Simulation summary

We ran DFT-PBEsol on MnGa2SbO8 (space group Cmmm) (at 10 GPa) and found that its net magnetic moment μ is 0.17 μB per atom.

When C8H7BrO2Ru (space group P-1) (at 6 GPa) is calculated with r2SCAN+D3(BJ) (remark: without LO-TO splitting), the top zone-centre optical mode is 3361 cm⁻¹.